Calculated properties

| Crystal | Space group | Case | Functional | Remark | Result |
|---|---|---|---|---|---|
| Si dangling bond back-bonded to three Si atoms near the HfSiO4/Si(001) interface | - | 0.6 Å into the Si from interface 1, the upper (001) face of Si against HfSiO4, total charge +1, reaction: Si-H + H in a bond of the channel → bare Si + H2 | HSE06 + transition-state theory with a kT/h prefactor | one path at one site in one model; the H2 is bound to the site; the reactants have a lower arrangement; this method missed its lab check | decadic logarithm of the forward rate constant in 1/s, corrected for zero-point energy, at 125 °C 4.0; decadic logarithm of the forward rate constant in 1/s, corrected for zero-point energy, at 400 °C 7.8 |
| OH-covered a-SiO2 with 4.1 OH sites per nm² | - | reaction O-H* + O-Ti(OEt)3* → (O)2Ti(OEt)2* + EtOH (later ligand exchange; following O-H* + Ti(OEt)4 → O-Ti(OEt)3* + EtOH; the grafted Ti is bonded to one O of the surface), 1.45 nm² supercell | transition-state theory on HSE06-D3(BJ)//r²SCAN+rVV10 with a ωB97M-V cluster correction | r2SCAN+rVV10 missed its lab check on barriers; may be largely strain; one patch of a glass that a learned potential made; the products lie above the transition state | common logarithm of the barrier-crossing rate coefficient in s⁻¹ at 100 °C 2.7; common logarithm of the barrier-crossing rate coefficient in s⁻¹ at 200 °C 4.7; common logarithm of the barrier-crossing rate coefficient in s⁻¹ at 300 °C 6.0; common logarithm of the barrier-crossing rate coefficient in s⁻¹ at 400 °C 6.9 |
| the reaction CoO(EtCp)* → CoO* + (EtCp)* on Co(0001) | - | - | r²SCAN+rVV10//rev-vdW-DF2 | the same calculation in rev-vdW-DF2 missed its lab check; the saddle has no imaginary mode on a rigid slab; its magnetic state may differ from rev-vdW-DF2's; the barrier may be far too high, as the path may not begin at the reactant's lowest pose | activation energy (E_a) relative to the adsorbed reactant state 0.93 eV |
| transition state for the gas-phase protolysis reaction RhCl(CO)2 + CH3CH2OH → Rh(CH3CH2O)(CO)2 + HCl | - | reaction path with spin multiplicity 1 | ωB97X-D3(BJ) | - | length of the breaking Rh–Cl bond 3.07 Å; order of the breaking rhodium-chlorine bond from Mayer analysis 0.22; length of the breaking H–O bond 1.23 Å; order of the breaking hydrogen-oxygen bond from Mayer analysis 0.40; interatomic distance R(Rh-O) of the incipient bond 2.05 Å; forming-bond Rh-O Mayer BO 0.42 |
| bare GaAs(110) | - | intact adsorbed CoCp(CO)2, coverage 0.74 per nm² | r²SCAN on r²SCAN+rVV10 geometries | - | adsorbate-induced vacuum level shift relative to the adsorbate-free surface -1.04 eV |
| Cl-doped wurtzite CdS (P6₃mc) with Cl on 2.78% of the S sites (5.5×10²⁰ cm⁻³) | - | neutral dopants in a periodic supercell, lattice constants fixed at the undoped r2SCAN+rVV10 values, without SOC | HSE06 on r²SCAN geometries | this method missed its lab check | computed dopant-induced band-gap change ΔE_g between host-derived band edges -0.082 eV |
| an N vacancy with added 2 H near the interface of Si3N4 on the polar faces of Al0.25Ga0.75N | - | 1.2 Å into the amorphous Si3N4 from interface 1, the metal face, (0001), of Al0.25Ga0.75N against Si3N4 | HSE06 | one site in one model; the defect moves or rebonds away from this site | total spin magnetic moment (q = +3) 0.00 Bohr magnetons |
| O_i near Al2O3/Ga-terminated GaAs(001) | - | 6.2 Å into the amorphous Al2O3 from interface 1, the upper cation-terminated (001) face of GaAs against Al2O3, bonded to 1 Al + 1 O at charge 0, bonded to 3 Al at charge -2, Fermi level at the VBM of GaAs, against O2 molecules | r²SCAN | one site in one model; not checked against measurements | defect formation energy in charge state 0 0.49 eV |
| Al at the Σ9 (114)[1-10] symmetric tilt grain boundary in fcc Rh | - | substituting for Rh, 0.82 solute atoms per nm² | PBEsol + Landauer transport | the same calculation in r2SCAN missed its lab check on pure metals' clean boundaries; may not be converged | change in specific resistance relative to the clean grain boundary 0.010 fΩ m²; areal resistance 0.429 fΩ m²; mean probability of electron backscattering at the interface 50.3 %; Landauer G/A 1.171 ×10¹⁵ S/m² |
| Sr,Mo co-doped antipolar orthorhombic Pbca HfO2 with 6.25% Sr and 6.25% Mo on the cation sites | - | fully relaxed, single Hf28Sr2Mo2O64 SQS | r²SCAN+rVV10 | not checked against measurements | minimum pseudocubic lattice parameter 5.022 Å; intermediate edge length of the pseudocubic cell 5.079 Å; maximum pseudocubic lattice parameter 5.230 Å |
| excess Ru atom in non-crystalline Y2O3 | - | averaged over the lowest-energy site in each cell | r²SCAN+rVV10 on r²SCAN geometries | not checked against measurements; a learned potential made the glass; charge or spin leaves the guest in some cells | acceptor level (0/1-) above E_v 3.68 eV |
| Nb in place of Hf at the 180° domain wall on (100) in polar orthorhombic (Pca21) HfO2 | - | with the tetragonal pattern reversed and the polar layers in register, charge +1, defect at (0, 0, 0) of the non-polar parent's cell, one defect per 51 Å² of wall | r²SCAN+rVV10 | not checked against measurements; uncorrected for its images' field, which can attract the wall | binding energy between defect and domain wall, E_b > 0 for attraction 0.093 eV; energy difference between the two domains (absolute value) 0.001 eV |
| reaction Ir(MeCp)(cod)* → Ir(cyclo[CCH2CH2CHCHCH2CH2CH])(MeCp)* + H* on Ir(211) precovered with 1.1 (MeCp) per nm² | - | 1.82 nm² cell, cod: 1,5-cyclooctadiene | harmonic transition-state theory on optB88-vdW//rev-vdW-DF2 | the same calculation in rev-vdW-DF2 missed its lab check on clean surfaces' barriers; an adsorbate's ring lies on the surface, and has nearly left its metal; may be too fast, as any rise to the separated fragments isn't counted | base-10 logarithm of the forward reaction rate constant in s⁻¹ at 200 °C 9.9; base-10 logarithm of the forward reaction rate constant in s⁻¹ at 300 °C 10.4; base-10 logarithm of the forward reaction rate constant in s⁻¹ at 400 °C 10.8 |
| short-circuited Pt(001)/PbTiO3(001)/Pt(001) capacitor with a tetragonal P4mm film | - | N = 17 cation planes, PbO-terminated, fcc Pt with the film's in-plane lattice constant, sharp-interface single-domain model, Ba on all terminal cation sites of the top interface, P oriented from the top interface toward the bottom | RPBE on r²SCAN+rVV10 geometries | the same calculation in HSE06 missed its lab check | electron barrier height for polarization directed away from the interface 1.34 eV; Φ_n (P pointing toward the interface) 0.77 eV; p-type SBH (polarization away from the interface) 0.43 eV; hole barrier height for polarization directed toward the interface 0.99 eV |
| wurtzite GaN | P63mc | Al on Ga's site next to B on Ga's site, charge +1, spin 1/2, about Cs symmetry, nucleus: Ga with 4 N at 1.93 to 1.95 Å, 1.94 Å from the atom with the most spin, mean of 2 alike | DD-PBE0 on HSE06 geometries | the isotropic part lacks core polarization | isotropic hf interaction constant a of ⁶⁹Ga -93.7 MHz; b(⁶⁹Ga) (axial hf term, A∥ = a + 2b) 0.79 MHz |
| cubic carbon (C) | Fd-3m, no. 227 | V(C)–Si(C) complex, charge +1, spin 1/2, about C2h symmetry, nucleus: C with 4 C at 1.54 to 1.56 Å, 2.49 Å from the atom with the most spin, mean of 2 alike | HSE06 | - | smallest-magnitude principal component of the carbon-13 HFC tensor 4.50 MHz; intermediate-magnitude principal value of the ¹³C hyperfine tensor 4.84 MHz; largest-magnitude principal value of the ¹³C hyperfine tensor 11.4 MHz; part of the ¹³C hyperfine constant a_iso due to core-electron spin polarization -2.25 MHz |